Simulation summary

Q: What does BEEF-vdW + harmonic transition-state theory on rescaled rev-vdW-DF2 geometries and vibrations give for outward diffusion of B at the Ru(10-11) surface (1.5 B atoms/nm², from its most stable site 2.15 to 4.3 Å deep to that up to 2.15 Å deep) (remark: not checked against measurements)?
A: The log₁₀ k (T = 200 °C, k in s⁻¹) is -3.5, the log₁₀ k (T = 300 °C, k in s⁻¹) is -0.6 and the log₁₀ k (T = 400 °C, k in s⁻¹) is 1.4.